First-principles data

| formula | system | method | remark | log10 k_fwd (s⁻¹) at 200 °C | log10 k_fwd (s⁻¹) at 300 °C | log10 k_fwd (s⁻¹) at 400 °C | log10(k_rev/s⁻¹) at 300 °C, per site at unit coverages | log10 of the reactive sticking probability at 300 °C, assuming no blocking by the layer |
|---|---|---|---|---|---|---|---|---|
| dissociation of adsorbed NH₃ to adsorbed NH₂ and H on Ru(0001) with 2.5 preadsorbed acetylacetonate ligands per nm² | 1.59 nm² cell, acac: acetylacetonate | harmonic transition-state theory on optB88-vdW//rev-vdW-DF2 | the same calculation in rev-vdW-DF2 missed its lab check on clean surfaces' barriers; the barrier may be too high, as the path starts above the reactants' lowest state | -3.7 | -0.6 | 1.6 | -0.8 | -5.3 |